clean 2×1-reconstructed Si(001) surface, band of the wag of AsH2 bonded to Ge (one mode per cell) at the reacting site after the step AsH3(g) → AsH2* + H* (at neighbouring atoms of two dimers in one row (bare Ge and bare Ge)), 2.4 nm² surface cell by r2SCAN+rVV10 (remark: the product may have lower forms) -> harmonic vibrational frequency 586 cm^-1, harmonic frequency with H replaced by D 423 cm^-1
OH-terminated α-cristobalite SiO2(101) with 4.9 single Si-OH groups per nm², band of the skeletal bend at Mo bonded to three N and O (mixed with the skeletal bend at C bonded to three C and N; the lower in wavenumber of 2 such; 2 modes per cell) at the reacting site after the step O-H* + Mo(NtBu)2(NMe2)2 → O-Mo(NtBu)2(NMe2)* + HNMe2, 1.6 nm² surface cell by r2SCAN+rVV10 (remark: such values missed their lab check in r2SCAN+rVV10; the product may have lower forms; less sure, as it couples to atoms that were held) -> ω_harm (intensity-weighted mean) 527 cm^-1, harmonic frequency with H replaced by D 489 cm^-1